First-principles data

a bilayer of WSSe (S-W-Se from the bottom) on WSe2 in AbA BcB stacking, sites lettered from the bottom, anions in capitals, strained to a common lattice by HSE06-D3(BJ) on r²SCAN+rVV10 geometries (remark: not checked against measurements) -> potential step ΔV (upper minus lower vacuum) 639.2 mV